## PrAg₂Ga₂ (I4/mmm)
PET-OMat-S (machine-learned potential) results
remark: without LO-TO splitting
highest zone-center phonon frequency: 216 cm-1